Simulation summary

According to SevenNet-l3i5 (machine-learned potential), the (100) surface of ordered Hf$_{0.5}$Zr$_{0.5}$O$_{2}$ (space group Pmmn) (3.6 Å slab) has a surface energy of 0.81 J/m².
According to DFT (PBEsol), the (11-20) surface of MgZnO2 (space group P3m1) (9.8 Å film) has a surface energy of 1.23 J/m².